Calculated properties

## Sb in place of one Si atom 6.1 Å below the Si-terminated CoSi2(111) surface
rev-vdW-DF2 results
height of Sb above the clean surface's top atoms: -6.00 Å
displacement of Sb from the lattice site: 0.09 Å
distance from Sb to the nearest Co: 2.41 Å
distance from Sb to the nearest Si: 2.76 Å
Bader charge of Sb: 0.35 e
largest displacement of a host atom: 0.21 Å

## subsurface O interstitial in Rh(111), 3 O adatoms per cell (5.3 nm⁻²), the most weakly bound one moved to its preferred site between 2.15 and 4.3 Å deep while the rest remain adsorbed
RPBE on rescaled rev-vdW-DF2 geometries results
remark: the same calculation in rev-vdW-DF2 missed its lab check on pure metals
energy relative to O on the surface: 3.00 eV

## gaseous MoO2Cl(NMe2)⁻, doublet, anion of: chloro(dimethylamido)dioxomolybdenum
ωB97X-D3(BJ) results
Hirshfeld spin population on the Cl atom: 0.07
Hirshfeld spin population on the dimethylamido ligand: 0.06

## bixbyite indium sesquioxide [Ia-3, #206], point defect S_O, spin state with total moment 1 μB for defect charge +1 and 0 μB for defect charge 0
HSE06 results
remark: one charge is never the lowest (negative U); such barriers missed their lab check, and real ones can be far lower
classical capture barrier from the configuration-coordinate curves (electron capture at charge +1): 0.01 eV
Marcus capture barrier (electron capture at charge +1): 0.06 eV

## bare Cu(111) surface, reaction [C2H3O2]* + HfCp(NMe2)3 → NMe2* + [C2H3O2]Hf(C5H5)(NMe2)2* (HfCp(NMe2)3 = (cyclopentadienyl)tris(dimethylamido)hafnium) at a full inhibitor layer of acetic acid (bound by AcOH → C2H3O2* + ½ H2; 6.7 per nm²), supercell area of 1.48 nm²
optB88-vdW//r2SCAN+rVV10 results
remark: not checked against measurements; a surface atom is drawn up, over an unknown barrier; from a constrained structure, not a true saddle
transition-state energy (relative to the separated reactants): 1.62 eV
activation barrier (from the adsorbed state): 2.39 eV

## Rh-substituted (Al site) asymmetric 52.2° Σ75 (3 -4 0)/(2 -11 10) boundary in RhAl (CsCl type), lowest-energy configuration found, 6.01 antisites/nm²
r2SCAN + Landauer transport results
remark: this method missed its lab check on pure metals' clean boundaries; a lower structure may exist
specific resistance: 4.48 fΩ m²
mean electron reflection probability (incident from the (3 -4 0) grain): 65.3 %
mean electron reflection probability (incident from the (2 -11 10) grain): 65.1 %
Landauer conductance per area: 0.1455 ×10¹⁵ S/m²

## amorphous InGaZnO₄ with a surface OH concentration of 6.9 per nm², reaction O-H* + HfCl4 → O-HfCl3* + HCl (first ligand exchange), surface supercell of 1.16 nm²
r2SCAN+rVV10 results
remark: one patch of a glass that a learned potential made
length of the new Hf-O bond in the product: 1.86 Å

## fluorosilicate glass (SiOF) with 7 atomic percent fluorine (model composition Si₃₆F₈O₆₈), one H2 molecule
rev-vdW-DF2 on r2SCAN+rVV10 geometries results
remark: not checked against measurements; the glass is a bond-switching model
solution energy at the lowest site (from the free gas, negative if bound, median over 5 cells): -0.13 eV

## SiH₄* dissociation into SiH₃* and H* on the Si-terminated (112) surface of tetragonal MoSi₂ with 12.1 preadsorbed O atoms per nm², A = 1.24 nm²
harmonic transition-state theory on r2SCAN+rVV10//rev-vdW-DF2 results
remark: the same calculation in rev-vdW-DF2 missed its lab check on clean surfaces' barriers; the surface itself rearranges; the layer has a lower arrangement that the search missed; the barrier may be too high, as the path starts above the reactants' lowest state; the layer rearranges into a higher form than its reference, and a lower one may exist; may include a further rebuilding of the surface
log10 of the forward rate constant in s⁻¹ (200 °C): 3.2
log10 of the forward rate constant in s⁻¹ (300 °C): 4.7
log10 of the forward rate constant in s⁻¹ (400 °C): 5.9
log10 of the backward rate constant in s⁻¹ (300 °C, per site at unit coverages): 1.7

## gaseous CBr2I2, name: dibromodiiodomethane
CCSD(T)//ωB97X-D3(BJ) results
vertical ionization energy: 9.25 eV

## amorphous 1:3:6 indium-gallium-zinc oxide, O atom (bonded to 2 Ga and 1 Zn; 3.31 Å from the defect) at an O vacancy (charge +2; the missing O was bonded to 1 Ga and 3 Zn; nearest metals Zn at 2.0 Å, Zn at 2.5 Å, Zn at 2.7 Å, Ga at 2.8 Å and Ga at 3.1 Å)
r²SCAN results
remark: such values missed their lab check; a learned potential made the glass; includes a lasting rearrangement of the glass; the sign means little, as η is near 1
quadrupole coupling C_Q of ¹⁷O: -5.74 MHz
field-gradient asymmetry η: 0.94

## amorphous In-Ga-Zn oxide (In:Ga:Zn = 2:1:3), O atom (bonded to 1 In, 1 Ga and 2 Zn; 3.56 Å from the defect) at interstitial H (charge +1; as a hydroxyl; nearest metals Zn at 2.5 Å, In at 2.7 Å, In at 2.7 Å, In at 2.7 Å and Zn at 2.9 Å)
r²SCAN results
remark: not checked against measurements; a learned potential made the glass; includes a lasting rearrangement of the glass; without the cell's charged background, about 0.2 eV higher per unit of positive charge; with the core hole its sign may differ
initial-state O 1s binding-energy shift (relative to its element's mean in the defect-free film): 0.04 eV
initial-state O 1s binding-energy shift (relative to the same atom without the defect): 0.13 eV

## Si in place of Co at the B20 CoSi(001) ∥ O-terminated α-quartz SiO₂(0001) coincidence interface, SiO₂ strained 2.9% and 1.8% to fit a 8:7 surface-cell match at 0°, antisite density one per 1.54 nm²
PBEsol results
remark: the same calculation in r2SCAN missed its lab check; an idealized interface, with no sites tried inside the SiO2; the partner has distorted; the host has moments that may be an artifact; the interface was relaxed in a higher electronic state; the conductor would break within itself first; the fracture surfaces are metastable; the bare oxygen-rich face may have a lower form
Rice-Wang change in the work of separation per antisite atom (negative if embrittling) (antisite atom on the CoSi fracture surface): 0.00 eV

## amorphous In-Ga-Zn oxide (In:Ga:Zn = 2:3:1), Ga atom (neighbours O at 1.85, 1.86, 1.86 and 1.86 Å; nearest metal Zn at 2.99 Å; 2.24 Å from the defect) at an O vacancy (charge +2; the missing O was bonded to 1 In, 2 Ga and 1 Zn; nearest metals Ga at 1.9 Å, Ga at 2.2 Å, Zn at 2.3 Å, In at 2.7 Å and Ga at 3.0 Å)
LAK on r2SCAN geometries results
remark: such values missed their lab check; a learned potential made the glass
quadrupole coupling C_Q of ⁷¹Ga: 16.6 MHz
field-gradient asymmetry η: 0.72

## nitrogen–nickel neutral-atom pair in isolation, most stable electronic state found, E = 0 for the dissociated atoms
scalar-relativistic Hartree-Fock results
remark: not checked against measurements
interaction energy (0.9 Å apart): 38.19 eV
interaction energy (1 Å apart): 23.83 eV
interaction energy (1.1 Å apart): 15.22 eV
interaction energy (1.2 Å apart): 10.20 eV
interaction energy (1.3 Å apart): 7.373 eV
interaction energy (1.4 Å apart): 5.070 eV

## aqueous cleavage of the Si-O bond of Si(OH)-O at a corner of the prism Si6O9, on the edge between its two triangles, whose other corners bear H (a cluster model of SiO2) by acid hydrolysis with H3O⁺, associative attack at 1 molar etchant, with 3 more water molecules included explicitly
ωB97M-V/C-PCM//B3LYP-D4 results
remark: this method missed its lab check; probably too high, as the hydronium must stay beside the bond
Gibbs energy barrier at 25 °C (largest rise from the reactants or any minimum reached first): 98.9 kJ/mol
log10 of the Eyring rate per bond in s⁻¹ (25 °C, 1 mol/L of etchant): -4.5

## α-cristobalite SiO2(101) with 4.9 single silanols per nm², etch step (*O)3Si(CH3) + HF(g) → (*O)3SiF + CH4(g) (HF replacing CH3), 1.63 nm² cell
r2SCAN+rVV10 results
highest occupied level of the slab (after the step, with any gaseous product gone, relative to vacuum): -8.18 eV
lowest unoccupied level of the slab (after the step, with any gaseous product gone, relative to vacuum): -1.57 eV
change in the cell's outward dipole (after the step, with any gaseous product gone, from the surface before the step): -0.22 e Å

## iron–cadmium neutral-atom pair in isolation, spin treatment: unrestricted, state: lowest found
scalar-relativistic r2SCAN results
expectation value of S² (0.3 Å apart): 0.00
expectation value of S² (0.35 Å apart): 0.00
expectation value of S² (0.4 Å apart): 0.00
expectation value of S² (0.45 Å apart): 0.05
expectation value of S² (0.5 Å apart): 0.72
expectation value of S² (0.6 Å apart): 0.00

## MoO(acac)(ads) → MoO(ads) + acac(ads) on Mo(110), acac: acetylacetonate
rev-vdW-DF2 results
remark: this method puts whole depositions too far uphill
reaction energy (each species adsorbed separately): 0.57 eV

## N at the Cu(111)/TiN(111) coincidence interface with Ti-terminated TiN, areal solute density 1/0.66 nm⁻², commensurate 4:3 surface cells, θ = 30°, ε(TiN) = -2.4%, -2.4%
r²SCAN results
remark: not checked against measurements; an idealized interface, with no sites tried inside the TiN; the conductor would break within itself first
free-surface segregation energy from an interstitial site in bulk Cu (negative if bound) (solute on the TiN fracture surface): -4.52 eV

## SiH(NH₂)₂⁺ → SiH(NH₂)⁺ + NH₂ (gas phase)
ωB97M-V//ωB97X-D3(BJ) results
remark: not checked against measurements
dissociation energy at 0 K: 5.41 eV

## carbon-doped oxide (SiCOH) with one CH3 for every three Si (amorphous Si₃₀C₁₀O₅₅H₃₀ model), reaction Si-O + HF → Si-F + H-O of one molecule with one Si-O bond, attack on Si bonded to 3 O and 1 C, cleaving one 1.64 Å bond to O that bridges 2 Si at 124°, site chosen for low TS energy
transition-state theory on r2SCAN+rVV10 results
remark: not checked against measurements; the glass is a bond-switching model; may be several orders of magnitude too high; no tunnelling or back reaction
log10 of the rate constant in s⁻¹ (once the molecule is beside the bond, 25 °C): -2.7
log10 of the rate per bond in s⁻¹ (in equilibrium with the gas at 1 bar, 25 °C): -3.2

## the gas-phase protolysis BCl3 + HN(CH3)2 → BCl2N(CH3)2 + HCl
transition-state theory with Eckart tunneling on r2SCAN-D4//ωB97X-D3(BJ) results
remark: the same calculation in ωB97M-V missed its lab check on rates; overstated, as the saddle lies below the reactants
log10 of the rate constant in cm³ molecule⁻¹ s⁻¹ (100 °C, high-pressure limit): -12.5
log10 of the rate constant in cm³ molecule⁻¹ s⁻¹ (200 °C, high-pressure limit): -12.9
log10 of the rate constant in cm³ molecule⁻¹ s⁻¹ (300 °C, high-pressure limit): -13.2
log10 of the rate constant in cm³ molecule⁻¹ s⁻¹ (400 °C, high-pressure limit): -13.3

## V8N [P42/mnm], r2SCAN structure
PBEsol results
product ρλ of resistivity and mean free path (constant mean free path, along a): 13.6 ×10⁻¹⁶ Ω m²
product ρλ of resistivity and mean free path (constant mean free path, along c): 5.95 ×10⁻¹⁶ Ω m²
product ρλ of resistivity and mean free path (constant mean free path, from the conductivity's mean over directions): 9.52 ×10⁻¹⁶ Ω m²